Simulation summary

Within r2SCAN meta-GGA, Cu5Al4Si (#12) is found to have an energy of formation of -0.12 eV per atom.